Crystal & Space group & Theory & Calculated minimum direct energy gap [eV] \\
\hline
hexagonal sodium monosulfide & P-62m, no. 189 & HSE06 & 2.98 \\